First-principles data

- Ti3Ag (P4/mmm): rMS-RPBEl E_f -0.05 eV per atom
- HgCd3STe3 (Amm2): MACE-MPA-0 (machine-learned potential) E_f -0.40 eV per atom